Calculated properties

crystal; system; functional; remark; maximum host-atom displacement Δr_max [angstrom]; host deformation energy [eV]
subsurface S interstitial in Ta(110); S in its lowest-energy position at depths up to 2.15 Å, 1.6 atoms nm⁻²; rev-vdW-DF2; a host atom moved far off its site; 1.23; 2.86
adatom of sulfur on the (100)-oriented rhodium surface; S areal density 1.7 nm⁻², minimum-energy site; rev-vdW-DF2; -; 0.06; 0.08